transition-state theory with Eckart tunneling on ωB97M-V//ωB97X-D3(BJ) predicts that the homogeneous gas reaction in which IrH(CO)<sub>3</sub> oxidatively adds Si<sub>2</sub>H<sub>6</sub> to afford IrH(SiH<sub>3</sub>)<sub>2</sub>(CO)<sub>3</sub> (remark: this method missed its lab check on rates; may be far slower at low pressure) has a log10 of the rate constant in cm³ molecule⁻¹ s⁻¹ (100 °C, high-pressure limit) of -16.9, a log10 of the rate constant in cm³ molecule⁻¹ s⁻¹ (200 °C, high-pressure limit) of -16.4, a log10 of the rate constant in cm³ molecule⁻¹ s⁻¹ (300 °C, high-pressure limit) of -16.1 and a log10 of the rate constant in cm³ molecule⁻¹ s⁻¹ (400 °C, high-pressure limit) of -15.8.
transition-state theory with Eckart tunneling on ωB97M-V//ωB97X-D3(BJ) predicts that the gas-phase protolysis SiH(N(CH3)2)(OH)2 + H2O → Si(N(CH3)2)(OH)3 + H2 (remark: this method missed its lab check on rates) has a log10 of the rate constant in cm³ molecule⁻¹ s⁻¹ (100 °C, high-pressure limit) of -31.4, a log10 of the rate constant in cm³ molecule⁻¹ s⁻¹ (200 °C, high-pressure limit) of -27.9, a log10 of the rate constant in cm³ molecule⁻¹ s⁻¹ (300 °C, high-pressure limit) of -25.5 and a log10 of the rate constant in cm³ molecule⁻¹ s⁻¹ (400 °C, high-pressure limit) of -23.9.
transition-state theory with Eckart tunneling on PBE0-D3(BJ)//ωB97X-D3(BJ) predicts that SiBr<sub>3</sub>F + HF → SiBr<sub>2</sub>F<sub>2</sub> + HBr (gas-phase protonolysis) (remark: the same calculation in ωB97M-V missed its lab check on rates) has a log10 of the rate constant in cm³ molecule⁻¹ s⁻¹ (100 °C, high-pressure limit) of -28.1, a log10 of the rate constant in cm³ molecule⁻¹ s⁻¹ (200 °C, high-pressure limit) of -25.0, a log10 of the rate constant in cm³ molecule⁻¹ s⁻¹ (300 °C, high-pressure limit) of -22.9 and a log10 of the rate constant in cm³ molecule⁻¹ s⁻¹ (400 °C, high-pressure limit) of -21.4.
transition-state theory with Eckart tunneling on ωB97M-V//ωB97X-D3(BJ) gives the gas-phase abstraction Pt(MeCp)(CH3)3 + CF3 → Pt(MeCp)(CH2)(CH3)2 + CHF3 (remark: not checked against measurements) a log10 of the rate constant in cm³ molecule⁻¹ s⁻¹ (100 °C, high-pressure limit) of -16.9, a log10 of the rate constant in cm³ molecule⁻¹ s⁻¹ (200 °C, high-pressure limit) of -16.5, a log10 of the rate constant in cm³ molecule⁻¹ s⁻¹ (300 °C, high-pressure limit) of -16.2 and a log10 of the rate constant in cm³ molecule⁻¹ s⁻¹ (400 °C, high-pressure limit) of -16.0.
transition-state theory with Eckart tunneling on CCSD(T)//ωB97X-D3(BJ) predicts that WF<sub>3</sub>I<sub>3</sub> + HI → WF<sub>2</sub>I<sub>4</sub> + HF (gas-phase protonolysis) (remark: the same calculation in ωB97M-V missed its lab check on rates; its basis overbinds saddles with such heavy atoms, so the barrier is probably too low) has a log10 of the rate constant in cm³ molecule⁻¹ s⁻¹ (100 °C, high-pressure limit) of -24.9, a log10 of the rate constant in cm³ molecule⁻¹ s⁻¹ (200 °C, high-pressure limit) of -22.7, a log10 of the rate constant in cm³ molecule⁻¹ s⁻¹ (300 °C, high-pressure limit) of -21.2 and a log10 of the rate constant in cm³ molecule⁻¹ s⁻¹ (400 °C, high-pressure limit) of -20.1.
transition-state theory with Eckart tunneling on r2SCAN-D4//ωB97X-D3(BJ) predicts that the gas-phase abstraction Rh(EtCp)(cod) + CH3 → Rh(cyclo[C(CH2CH2)CHCHCHCH])(cod) + CH4 (cod: 1,5-cyclooctadiene) (remark: not checked against measurements) has a log10 of the rate constant in cm³ molecule⁻¹ s⁻¹ (100 °C, high-pressure limit) of -18.6, a log10 of the rate constant in cm³ molecule⁻¹ s⁻¹ (200 °C, high-pressure limit) of -17.7, a log10 of the rate constant in cm³ molecule⁻¹ s⁻¹ (300 °C, high-pressure limit) of -17.0 and a log10 of the rate constant in cm³ molecule⁻¹ s⁻¹ (400 °C, high-pressure limit) of -16.5.
transition-state theory with Eckart tunneling on r2SCAN-D4//ωB97X-D3(BJ) predicts that the gas-phase silylation Mo((CH3)3CN)2Cl2 + SiH4 → Mo((CH3)3CN)2(SiH3)Cl + HCl (remark: not checked against measurements) has a log10 of the rate constant in cm³ molecule⁻¹ s⁻¹ (100 °C, high-pressure limit) of -31.1, a log10 of the rate constant in cm³ molecule⁻¹ s⁻¹ (200 °C, high-pressure limit) of -27.4, a log10 of the rate constant in cm³ molecule⁻¹ s⁻¹ (300 °C, high-pressure limit) of -24.9 and a log10 of the rate constant in cm³ molecule⁻¹ s⁻¹ (400 °C, high-pressure limit) of -23.1.
transition-state theory with Eckart tunneling on ωB97M-V//ωB97X-D3(BJ) gives Ta(CH<sub>3</sub>)<sub>3</sub>Cl<sub>2</sub> + HBr → Ta(CH<sub>3</sub>)<sub>3</sub>BrCl + HCl (gas-phase protonolysis) (remark: this method missed its lab check on rates) a log10 of the rate constant in cm³ molecule⁻¹ s⁻¹ (100 °C, high-pressure limit) of -21.7, a log10 of the rate constant in cm³ molecule⁻¹ s⁻¹ (200 °C, high-pressure limit) of -19.9, a log10 of the rate constant in cm³ molecule⁻¹ s⁻¹ (300 °C, high-pressure limit) of -18.7 and a log10 of the rate constant in cm³ molecule⁻¹ s⁻¹ (400 °C, high-pressure limit) of -17.9.
transition-state theory with Eckart tunneling on PW6B95-D3(BJ)//ωB97X-D3(BJ) predicts that BHBr<sub>2</sub> + H<sub>2</sub> → BH<sub>2</sub>Br + HBr (gas-phase protonolysis) (remark: the same calculation in ωB97M-V missed its lab check on rates) has a log10 of the rate constant in cm³ molecule⁻¹ s⁻¹ (100 °C, high-pressure limit) of -27.9, a log10 of the rate constant in cm³ molecule⁻¹ s⁻¹ (200 °C, high-pressure limit) of -24.5, a log10 of the rate constant in cm³ molecule⁻¹ s⁻¹ (300 °C, high-pressure limit) of -22.2 and a log10 of the rate constant in cm³ molecule⁻¹ s⁻¹ (400 °C, high-pressure limit) of -20.6.
transition-state theory with Eckart tunneling on PBE0-D3(BJ)//ωB97X-D3(BJ) gives the gas-phase abstraction reaction of GeCl<sub>4</sub> with GeH<sub>3</sub> to give GeCl<sub>3</sub> and GeH<sub>3</sub>Cl a log10 of the rate constant in cm³ molecule⁻¹ s⁻¹ (100 °C, high-pressure limit) of -14.3, a log10 of the rate constant in cm³ molecule⁻¹ s⁻¹ (200 °C, high-pressure limit) of -13.9, a log10 of the rate constant in cm³ molecule⁻¹ s⁻¹ (300 °C, high-pressure limit) of -13.7 and a log10 of the rate constant in cm³ molecule⁻¹ s⁻¹ (400 °C, high-pressure limit) of -13.5.
transition-state theory with Eckart tunneling on r2SCAN-D4//ωB97X-D3(BJ) gives SnCl<sub>2</sub> + HBr → SnBrCl + HCl (gas-phase protonolysis) (remark: the same calculation in ωB97M-V missed its lab check on rates; overstated, as the saddle lies below the reactants) a log10 of the rate constant in cm³ molecule⁻¹ s⁻¹ (100 °C, high-pressure limit) of -9.6, a log10 of the rate constant in cm³ molecule⁻¹ s⁻¹ (200 °C, high-pressure limit) of -9.9, a log10 of the rate constant in cm³ molecule⁻¹ s⁻¹ (300 °C, high-pressure limit) of -10.3 and a log10 of the rate constant in cm³ molecule⁻¹ s⁻¹ (400 °C, high-pressure limit) of -10.6.
transition-state theory with Eckart tunneling on ωB97M-V//ωB97X-D3(BJ) predicts that the metathesis reaction SiHBr<sub>3</sub> + AlH<sub>3</sub> → SiH<sub>2</sub>Br<sub>2</sub> + AlH<sub>2</sub>Br in the gas phase (remark: not checked against measurements; overstated, as the saddle lies below the reactants) has a log10 of the rate constant in cm³ molecule⁻¹ s⁻¹ (100 °C, high-pressure limit) of -15.1, a log10 of the rate constant in cm³ molecule⁻¹ s⁻¹ (200 °C, high-pressure limit) of -14.8, a log10 of the rate constant in cm³ molecule⁻¹ s⁻¹ (300 °C, high-pressure limit) of -14.6 and a log10 of the rate constant in cm³ molecule⁻¹ s⁻¹ (400 °C, high-pressure limit) of -14.4.
transition-state theory with Eckart tunneling on CCSD(T)//ωB97X-D3(BJ) predicts that the gas-phase addition WOF4 + BCl3 → W(BCl2O)ClF4 (remark: not checked against measurements; may be far slower at low pressure; its basis overbinds saddles with such heavy atoms, so the barrier is probably too low) has a log10 of the rate constant in cm³ molecule⁻¹ s⁻¹ (100 °C, high-pressure limit) of -22.4, a log10 of the rate constant in cm³ molecule⁻¹ s⁻¹ (200 °C, high-pressure limit) of -20.7, a log10 of the rate constant in cm³ molecule⁻¹ s⁻¹ (300 °C, high-pressure limit) of -19.6 and a log10 of the rate constant in cm³ molecule⁻¹ s⁻¹ (400 °C, high-pressure limit) of -18.8.
transition-state theory with Eckart tunneling on PW6B95-D3(BJ)//ωB97X-D3(BJ) gives the gas-phase abstraction WF6 + GeH3 → WF5 + GeH3F (remark: not checked against measurements; strong spin-orbit coupling is left out) a log10 of the rate constant in cm³ molecule⁻¹ s⁻¹ (100 °C, high-pressure limit) of -10.7, a log10 of the rate constant in cm³ molecule⁻¹ s⁻¹ (200 °C, high-pressure limit) of -11.0, a log10 of the rate constant in cm³ molecule⁻¹ s⁻¹ (300 °C, high-pressure limit) of -11.1 and a log10 of the rate constant in cm³ molecule⁻¹ s⁻¹ (400 °C, high-pressure limit) of -11.1.
transition-state theory with Eckart tunneling on CCSD(T)//ωB97X-D3(BJ) gives the addition channel of the gas-phase WOF<sub>4</sub> + H<sub>2</sub>S reaction leading to W(OH)(SH)F<sub>4</sub> (remark: not checked against measurements; may be far slower at low pressure; its basis overbinds saddles with such heavy atoms, so the barrier is probably too low) a log10 of the rate constant in cm³ molecule⁻¹ s⁻¹ (100 °C, high-pressure limit) of -29.7, a log10 of the rate constant in cm³ molecule⁻¹ s⁻¹ (200 °C, high-pressure limit) of -26.3, a log10 of the rate constant in cm³ molecule⁻¹ s⁻¹ (300 °C, high-pressure limit) of -24.0 and a log10 of the rate constant in cm³ molecule⁻¹ s⁻¹ (400 °C, high-pressure limit) of -22.3.
transition-state theory with Eckart tunneling on r2SCAN-D4//ωB97X-D3(BJ) gives the gas-phase insertion reaction of GeH<sub>2</sub> with SiCl(CH<sub>3</sub>)<sub>3</sub> giving CH<sub>3</sub>GeH<sub>2</sub>SiCl(CH<sub>3</sub>)CH<sub>3</sub> (remark: the same calculation in ωB97M-V missed its lab check on rates; may be far slower at low pressure) a log10 of the rate constant in cm³ molecule⁻¹ s⁻¹ (100 °C, high-pressure limit) of -22.1, a log10 of the rate constant in cm³ molecule⁻¹ s⁻¹ (200 °C, high-pressure limit) of -20.5, a log10 of the rate constant in cm³ molecule⁻¹ s⁻¹ (300 °C, high-pressure limit) of -19.3 and a log10 of the rate constant in cm³ molecule⁻¹ s⁻¹ (400 °C, high-pressure limit) of -18.5.